DFT results

tetragonal MoAl (P4/nmm), (100) surface, 4.8 Å film; DFT (r2SCAN); average DOS within approximately ±0.2 eV of the Fermi level 0.789 states/eV per atom
V2Pt (I4/mmm), (110) surface, 9.3 Å film; MEAM (force field); specific surface energy 2.65 J/m2
rhombohedral BiGaSnTe (R3m), 2D sheet, 1 layer; r²SCAN+D3(BJ); calculated VBM–CBM gap 0.46 eV
orthorhombic Ta2NbW13 (Amm2); DFT (PBEsol); average DOS within approximately ±0.4 eV of the Fermi level 0.415 states/eV per atom; mixing enthalpy with respect to Amm2 Ta3W13 and Amm2 Nb3W13 -1.778 meV atom⁻¹
monoclinic Y3Cu2Ga9 (C2/m), Sn incorporated on the Ga sublattice (Sn(Ga)) (6-fold site), 1 in 18; DFT (LDA); average DOS within approximately ±0.4 eV of the Fermi level 0.316 states/eV per atom
orthorhombic LiH2OCl (Pmma), Se incorporated on the Cl sublattice (Se(Cl)), 1 in 8; r²SCAN+rVV10; ΔE_sub 3.38 eV
LaAg2Al2 (P4/nmm), (100) surface, 6.6 Å film; r²SCAN+D3(BJ)-ATM; calculated VBM–CBM gap 0.00 eV
monoclinic MgCd3S3Se (Cm), (010) surface, 4.1 Å film; hybrid DFT (HSE06); mean nearest-neighbour distance 2.433 Å; slab thickness d between the centres of the outermost atoms 2.838 Å; minimum interatomic distance 2.363 Å